Computed values

crystal	symmetry	method	result
Mn3SbO8	P6_3mc, No. 186	r²SCAN+U	ρλ along the worst axis 65.8 ×10⁻¹⁶ Ω m²; current spin polarization 100 %
Zr5CSb3	P63/mcm	r²SCAN	ρλ along the worst axis 35.9 ×10⁻¹⁶ Ω m²